DFT results

We ran PBEsol on indium gallium aluminum phosphide (In$_{2}$GaAlP$_{4}$) in Cm (remark: without LO-TO splitting) and found that its maximum zone-center phonon frequency (no LO-TO splitting) is 420 cm^-1.